{"formula": "BaAu2GaGe", "sg": "P4/nmm", "xc": "r2SCAN", "spectral reflectance R(λ) at 450 nm [%]": 60, "spectral reflectance R(λ) at 550 nm [%]": 62, "spectral reflectance R(λ) at 633 nm [%]": 60, "spectral reflectance R(λ) at 650 nm [%]": 61}
{"formula": "shandite-type Rh₃In₂S₂", "xc": "r2SCAN", "spectral reflectance R(λ) at 450 nm [%]": 42, "spectral reflectance R(λ) at 550 nm [%]": 46, "spectral reflectance R(λ) at 633 nm [%]": 52, "spectral reflectance R(λ) at 650 nm [%]": 53}
{"formula": "Zr₆AgSb₂", "sg": "No. 189", "xc": "r2SCAN", "spectral reflectance R(λ) at 450 nm [%]": 49, "spectral reflectance R(λ) at 550 nm [%]": 54, "spectral reflectance R(λ) at 633 nm [%]": 54, "spectral reflectance R(λ) at 650 nm [%]": 54}
{"formula": "BaMg₄In₂", "sg": "No. 166", "xc": "r2SCAN", "spectral reflectance R(λ) at 450 nm [%]": 64, "spectral reflectance R(λ) at 550 nm [%]": 64, "spectral reflectance R(λ) at 633 nm [%]": 62, "spectral reflectance R(λ) at 650 nm [%]": 62}
{"formula": "Mg₂Pd₃As₂", "sg": "No. 12", "xc": "r2SCAN", "spectral reflectance R(λ) at 450 nm [%]": 43, "spectral reflectance R(λ) at 550 nm [%]": 50, "spectral reflectance R(λ) at 633 nm [%]": 50, "spectral reflectance R(λ) at 650 nm [%]": 50}
{"formula": "Y₂Cu₅Ga₃", "sg": "No. 72", "xc": "r2SCAN", "spectral reflectance R(λ) at 450 nm [%]": 39, "spectral reflectance R(λ) at 550 nm [%]": 64, "spectral reflectance R(λ) at 633 nm [%]": 76, "spectral reflectance R(λ) at 650 nm [%]": 77}
{"formula": "ZrMnGa", "sg": "No. 74", "xc": "r2SCAN", "spectral reflectance R(λ) at 450 nm [%]": 45, "spectral reflectance R(λ) at 550 nm [%]": 49, "spectral reflectance R(λ) at 633 nm [%]": 52, "spectral reflectance R(λ) at 650 nm [%]": 52}
{"formula": "ScNi9Sb2", "sg": "P4/mmm", "xc": "r2SCAN", "spectral reflectance R(λ) at 450 nm [%]": 49, "spectral reflectance R(λ) at 550 nm [%]": 59, "spectral reflectance R(λ) at 633 nm [%]": 64, "spectral reflectance R(λ) at 650 nm [%]": 65}